{"compound": "AlCu", "space_group": "No. 11", "system": "(010) face, 6.0 Å film", "method": "PBEsol", "remark": "doubtful", "work function φ [eV]": 4.72}
{"compound": "SrSnS2F", "space_group": "No. 129", "system": "(100) face, 3.9 Å film", "method": "r2SCAN+SOC", "work function φ [eV]": 5.07}
{"compound": "Pd8AuIn2", "space_group": "No. 71", "system": "(001) face, 12.0 Å film", "method": "HSE06", "work function φ [eV]": 4.69}
{"compound": "HfZr2N", "space_group": "No. 166", "system": "(11-20) face, 6.4 Å film", "method": "HSE06", "work function φ [eV]": 3.06}
{"compound": "ZrSnSe4", "system": "Sc-for-Zr substitution (Sc_Zr) in a sheet, 1 in 4", "method": "AM05", "work function φ [eV]": 6.10}
{"compound": "La5NiTe2", "space_group": "No. 55", "system": "(100) face, 12.1 Å film", "method": "HISS", "work function φ [eV]": 2.74}
{"compound": "HfGeS", "space_group": "P4/nmm", "system": "(100) surface, 5.4 Å film", "method": "r2SCAN", "work function φ [eV]": 4.43}
{"compound": "HfTi3As2P2", "space_group": "P3m1", "system": "(11-20) surface, 7.1 Å film", "method": "PBEsol", "work function φ [eV]": 4.28}